Simulation summary

- EtCpH adsorbed on Ir(211), EtCpH: 1-ethylcyclopentadiene: rev-vdW-DF2 shortest C-Ir distance (adsorbate C, surface Ir) 2.16 Å, length of the longest C-C bond within the adsorbed species 1.53 Å